Calculated properties

ωB97M-V/SMD//B3LYP-D4 with 12 explicit outer waters gives aqueous [TaO(C3H2O4)(OH)3]²⁻ (octahedral, singlet, ligand bound by 2 carboxyl O; ligand, in any protonation state: malonate) a total charge on the outer waters from IAO population analysis of -0.41 e.